{"compound": "4H-SiC crystal grown in hydrogen (10^−1 bar, 2030 °C, anion share 1) with Al incorporated at 10^20.08 cm⁻³", "method": "HSE06 with charged-cell correction", "remark": "hydrogen from H2 or its compound with the anion, whichever gives it the lower chemical potential", "acceptor level [eV]": 0.213}
{"compound": "GaN, doped with 10^15.5 cm⁻³ Mg, grown at 900 °C with anion share 1", "method": "VASP (PBEsol)", "acceptor level [eV]": 0.218}
{"compound": "ZnSe with 15% ZnTe, doped with 10^18.2 cm⁻³ Li, grown at 1000 °C with anion share 0.9", "method": "VASP (PBEsol with hybrid band edges)", "acceptor level [eV]": 0.0764}
{"compound": "crystal of CuScO2 with magnesium doping of 10^17.45 per cm³, thermally annealed at 490 °C following 490 °C growth at anion share 0.42 and copper share 0 under hydrogen at 10^0 bar", "method": "VASP (PBEsol)", "remark": "hydrogen from H2 or its compound with the anion, whichever gives it the lower chemical potential", "acceptor level [eV]": 0.256}
{"compound": "Na-doped Cu2O (10^18 cm⁻³) grown at 880 °C with an anion share of 0.5", "method": "HSE06 defect energies with PBEsol corrections", "acceptor level [eV]": 0.145, "log10 of the compensating charge per cm³": 13.92}
{"compound": "GaSb, doped with 10^18.83 cm⁻³ Be, grown at 400 °C with anion share 0.7", "method": "HSE (33% exact exchange) with Kumagai-Oba correction", "acceptor level [eV]": 0.0107}
{"compound": "GaAs–43% AlAs solid solution with 10^18.2 cm⁻³ Mg doping, grown at 800 °C (anion share 0.5)", "method": "HSE (33% exact exchange) with PBEsol spin-orbit shift", "acceptor level [eV]": 0.0433}
{"compound": "CuGaSe2, doped with 10^15 cm⁻³ Be, grown at 350 °C with anion share 1 and copper share 0.83", "method": "VASP (PBEsol)", "acceptor level [eV]": 0.0408, "supersaturation [eV]": -0.555}
{"compound": "GeO2 grown in a hydrogen ambient (10^0 bar, 1000 °C, anion share 0.9) with Al at a doping level of 10^18 cm⁻³", "method": "VASP (PBEsol with hybrid band edges)", "remark": "hydrogen from H2 or its compound with the anion, whichever gives it the lower chemical potential", "acceptor level [eV]": 0.313}
{"compound": "GaN–15% AlN solid solution with 10^16.2 cm⁻³ Mg doping, grown at 950 °C (anion share 1)", "method": "HSE (33% exact exchange)", "acceptor level [eV]": 0.528}
{"compound": "crystal of AlN with magnesium doping of 10^16.2 per cm³, thermally annealed at 1250 °C following 1250 °C growth at anion share 1 under hydrogen at 10^0 bar", "method": "VASP (PBEsol with hybrid band edges)", "remark": "hydrogen from H2 or its compound with the anion, whichever gives it the lower chemical potential", "acceptor level [eV]": 1.22}
{"compound": "cubic GaN:Mg containing 20% cubic AlN (dopant concentration 10^16.2 cm⁻³, growth temperature 1400 °C, anion share 1, hydrogen pressure during growth 10^0 bar, annealing temperature 800 °C)", "method": "VASP (PBEsol with hybrid band edges)", "remark": "hydrogen from H2 or its compound with the anion, whichever gives it the lower chemical potential", "acceptor level [eV]": 0.190}
{"compound": "crystal of WSe2 with niobium doping of 10^20 per cm³, thermally annealed at 650 °C following 675 °C growth at anion share 0.6 under hydrogen at 10^−0.5 bar", "method": "HSE06 with charged-cell correction", "acceptor level [eV]": 0.139}
{"compound": "crystal of Ga2O3 with magnesium doping of 10^15.5 per cm³, thermally annealed at 750 °C following 750 °C growth at anion share 1 under hydrogen at 10^0 bar", "method": "Our DFT code (r2SCAN)", "remark": "hydrogen from H2 or its compound with the anion, whichever gives it the lower chemical potential", "acceptor level [eV]": 0.385}
{"compound": "Zn-doped GaAs (10^17 cm⁻³) grown at 800 °C with an anion share of 0", "method": "HSE (33% exact exchange) with PBEsol spin-orbit shift", "acceptor level [eV]": 0.0236}
{"compound": "GaAs, doped with 10^18.85 cm⁻³ Be, grown at 900 °C with anion share 0.54", "method": "HSE (33% exact exchange) with PBEsol spin-orbit shift", "acceptor level [eV]": 0.0205}